First-principles data

compound	space group	functional	remark	theoretical smallest valence-to-conduction band gap at the same k-point [eV]
Hf₃Se₈Sn	P2	r²SCAN	doubtful: the gap is so narrow that the bands may be crossed or inverted	0.152